CsAg3Se2 (space group P-3m1); r2SCAN; E_form: -0.5 eV/atom
WRh5 (space group P-62m); PBEsol; E_form: -0.2 eV/atom
In2BiSbS6 (space group Pmn21); r2SCAN+D3(BJ)-ATM; E_form: -0.7 eV/atom
WVC (space group P-3m1); r2SCAN; E_form: -0.4 eV/atom